Computed values

Within SevenNet-l3i5 (machine-learned potential), an Ag substitutional on In (AgIn) (site 1 of 2) in CrAu₁₂In₃ in P4/mmm (site fraction 1/6) is found to have a substitutional energy of 0.2 eV.